Within DFT-HSE06, PtPd4 (110) [I4/m] (4.3 Å thick film) (remark: doubtful: it includes the strain energy of another functional's geometry) is found to have a surface energy of 1.59 J/m2. Within PET-OMat-S (machine-learned potential), Ta8Nb3 (110) [C2/m] (8.9 Å thick film) is found to have a surface energy of 2.37 J/m2. Sr2ZnSb2 [Cmc21] was studied in PET-MAD-S 1.6 (machine-learned potential), where its volume equals 32.1 Å3/atom. A substitutional Cl impurity at the Br site (Cl_{Br}) in a sheet of Sr2SeBr2 (1/14 substitution) was studied in DFT-PBEsol, where its calculated widest DOS gap near the Fermi level EF equals 3.394 eV and its calculated HOMO-LUMO gap equals 3.394 eV. Within r2SCAN+rVV10, TaNiGe (010) [Pnma] (3.7 Å thick film) is found to have a density of electronic states g(E) within roughly 0.2 eV on either side of the Fermi level of 0.873 states/eV per atom. Within DFT-PBEsol, SrAg2S2 [P-3m1] is found to have a calculated min. direct gap of 0.723 eV. TaNi5 [Cmmm] was studied in DFT-PBEsol, where its density of electronic states g(E) within roughly 0.4 eV on either side of the Fermi level equals 0.896 states/eV per atom. Within MS1, a substitutional La impurity at the Sc site (La_{Sc}) (9-fold site) in Sc6Ru5Sn [C2/m] (1/12 substitution) (remark: doubtful: it includes the strain energy of another functional's geometry) is found to have a substitution energy E_sub of 1.54 eV. Within DFT-r2SCAN, a neutral Au vacancy (next to 4 Au, 3 Cu and 5 Pd) in Pd3Au4Cu [C2/m] (32-atom cell) is found to have an average outward displacement of the defect's nearest neighbors of -0.050 angstrom and a largest displacement magnitude among host-lattice atoms of 0.098 angstrom. Rb2Cd2OSe2 [C2/m] was studied in DFT-PBEsol, where its formation energy per atom equals -1.00 eV/atom. Within RS-DDH, CsLiSeO4 [F-43m] is found to have a calculated Eg of 8.55 eV. Cu7Sn [Fm-3m] was studied in N12 (remark: doubtful), where its density of electronic states g(E) within roughly 0.4 eV on either side of the Fermi level equals 0.282 states/eV per atom.